formula; space group; functional; result; observed
orthorhombic MgCd2Te3; #44; r2SCAN meta-GGA; "volumetric mass density 5.03 g/cc; energy relative to competing phases 2 meV per atom; E_coh 2.51 eV atom⁻¹"; -
tetragonal TiWSe; #129; r2SCAN meta-GGA; "volumetric mass density 9.56 g/cc; energy relative to competing phases 112 meV per atom; E_coh 5.80 eV atom⁻¹; N(EF) 0.55 per eV per atom"; -
trigonal Au4In3Pb3; #156; r2SCAN meta-GGA; "volumetric mass density 11.57 g/cc; energy relative to competing phases 8 meV per atom; E_coh 3.12 eV atom⁻¹; N(EF) 0.35 per eV per atom"; -
KNaLaTaO5; P4/nmm; r2SCAN+rVV10; "volumetric mass density 5.59 g/cc; energy relative to competing phases -17 meV per atom; E_coh 6.22 eV atom⁻¹"; -
monoclinic Ag3Cd2; #12; r2SCAN meta-GGA; "volumetric mass density 9.89 g/cc; energy relative to competing phases 2 meV per atom; E_coh 2.21 eV atom⁻¹; N(EF) 0.26 per eV per atom"; -
hexagonal BaBi2O(BO3)2; #176; r2SCAN+rVV10; "volumetric mass density 6.97 g/cc; energy relative to competing phases 33 meV per atom; E_coh 5.58 eV atom⁻¹"; -
triclinic VSb3O7; #2; r2SCAN+rVV10; "volumetric mass density 5.13 g/cc; energy relative to competing phases 37 meV per atom; E_coh 4.81 eV atom⁻¹"; -
orthorhombic BaY2Te4; #62; r2SCAN meta-GGA; "volumetric mass density 5.44 g/cc; energy relative to competing phases -33 meV per atom; E_coh 4.62 eV atom⁻¹"; -
monoclinic Ni7Ge3; #12; r2SCAN meta-GGA; "volumetric mass density 9.22 g/cc; energy relative to competing phases 39 meV per atom; E_coh 4.62 eV atom⁻¹; N(EF) 0.49 per eV per atom"; -
orthorhombic BaCaSn; #62; r2SCAN meta-GGA; "volumetric mass density 4.30 g/cc; energy relative to competing phases -58 meV per atom; E_coh 3.29 eV atom⁻¹"; -
rhombohedral Cs4Tl2O; #166; r2SCAN meta-GGA; "volumetric mass density 5.46 g/cc; energy relative to competing phases 2 meV per atom; E_coh 1.99 eV atom⁻¹; N(EF) 0.36 per eV per atom"; -
orthorhombic Ca7Sn3O2; #65; HSE06 hybrid DFT; "volumetric mass density 3.91 g/cc; energy relative to competing phases 96 meV per atom"; -
orthorhombic SrAg2GeS4; #23; r2SCAN meta-GGA; "volumetric mass density 4.62 g/cc; energy relative to competing phases -25 meV per atom; E_coh 3.78 eV atom⁻¹"; SrAg2GeS4 (tetragonal, I-42m): density 4.688 g/cm³ (calculated from X-ray cell)
quadruple perovskite TmCu3Fe4O12; #204; r2SCAN meta-GGA; "volumetric mass density 6.72 g/cc; energy relative to competing phases 21 meV per atom; N(EF) 0.18 per eV per atom"; -
cubic KSmB12; #225; GGA-PBEsol; "volumetric mass density 3.72 g/cc; energy relative to competing phases -45 meV per atom; N(EF) 0.07 per eV per atom"; -
orthorhombic CsTaB2O6; #31; r2SCAN meta-GGA; "volumetric mass density 4.90 g/cc; energy relative to competing phases -19 meV per atom; E_coh 6.60 eV atom⁻¹"; -
orthorhombic AgZn2BO4; #31; r2SCAN meta-GGA; "volumetric mass density 6.20 g/cc; energy relative to competing phases 38 meV per atom; E_coh 4.56 eV atom⁻¹"; -
tetragonal Y2MgCu2; #127; r2SCAN meta-GGA; "volumetric mass density 5.07 g/cc; energy relative to competing phases -13 meV per atom; E_coh 3.78 eV atom⁻¹; N(EF) 1.07 per eV per atom"; -
monoclinic NaSi2P3; #9; r2SCAN+rVV10; "volumetric mass density 2.36 g/cc; E_coh 3.80 eV atom⁻¹"; -
orthorhombic RuP4; #20; r2SCAN meta-GGA; "volumetric mass density 4.81 g/cc; energy relative to competing phases 37 meV per atom; E_coh 4.46 eV atom⁻¹"; RuP4 (r (CdP4 type), P21/c): density 4.86 g/cm³ (298 K, X-ray density)
K4Nb15O24; C2/m; r2SCAN meta-GGA; "volumetric mass density 5.71 g/cc; energy relative to competing phases 39 meV per atom; E_coh 6.40 eV atom⁻¹; N(EF) 0.23 per eV per atom"; -
tetragonal ordered HgSe0.5S0.5; #115; r2SCAN+rVV10; "volumetric mass density 7.80 g/cc; energy relative to competing phases 38 meV per atom; E_coh 2.03 eV atom⁻¹; N(EF) 0.01 per eV per atom"; -
orthorhombic Gd2TiO5; -; r2SCAN+U; "volumetric mass density 6.59 g/cc; energy relative to competing phases -25 meV per atom"; -
R-phase BiFeO3; -; r2SCAN+U; "volumetric mass density 8.29 g/cc; energy relative to competing phases 4 meV per atom"; density 8.31 g/cm³ (polycrystal, pycnometer)
Zn2TaN3; Cmc21; r2SCAN+rVV10; "volumetric mass density 7.85 g/cc; energy relative to competing phases -100 meV per atom; E_coh 5.07 eV atom⁻¹"; -
rhombohedral HgGa2Se2; #166; rev-vdW-DF2; "volumetric mass density 6.03 g/cc; energy relative to competing phases 25 meV per atom"; -
stibnite Sb2S3; #62; r2SCAN+rVV10; "volumetric mass density 4.57 g/cc; energy relative to competing phases -68 meV per atom; E_coh 3.28 eV atom⁻¹"; density 4.6 g/cm³ (293 K), cohesive energy 3.12 eV per atom (heats of formation)
MgZnSi2As4; I-4; r2SCAN meta-GGA; "volumetric mass density 4.12 g/cc; energy relative to competing phases 14 meV per atom; E_coh 3.34 eV atom⁻¹"; -
monoclinic PSe2; #4; r2SCAN+rVV10; "volumetric mass density 4.15 g/cc; energy relative to competing phases 33 meV per atom; E_coh 3.01 eV atom⁻¹"; -
hexagonal Zr6FeTe2; #189; r2SCAN meta-GGA; "volumetric mass density 7.42 g/cc; energy relative to competing phases -7 meV per atom; E_coh 5.36 eV atom⁻¹; N(EF) 0.61 per eV per atom"; -
orthorhombic MgGaAl; #62; r2SCAN meta-GGA; "volumetric mass density 3.66 g/cc; energy relative to competing phases -4 meV per atom; E_coh 2.83 eV atom⁻¹; N(EF) 0.28 per eV per atom"; -
orthorhombic Cd2ZnO3; #44; r2SCAN meta-GGA; "volumetric mass density 6.39 g/cc; energy relative to competing phases 77 meV per atom"; -